Calculated properties

rev-vdW-DF2 gives the transition state for diffusion of Cl into the Si-terminated hexagonal MoSi2(10-11) surface (Cl at 1.4 at./nm², between its strongest binding sites on the surface and within 2.15 Å below it) (remark: the saddle leads to a state with a displaced host atom) a lower frequency of the two Cl modes orthogonal to the reaction coordinate in a rigid host of 386 cm⁻¹ and a higher frequency of the two Cl modes orthogonal to the reaction coordinate in a rigid host of 434 cm⁻¹.